Calculated properties

Ag4CuAuNb2Te8 in I-4m2, #119, pressure: 4.5 GPa by r²SCAN -> cell volume per atom 27.4 Å3/atom
K2CdTiO4 in I-4, #82 by GW (G0W0 from r2SCAN) -> calculated lowest direct bandgap 5.103 eV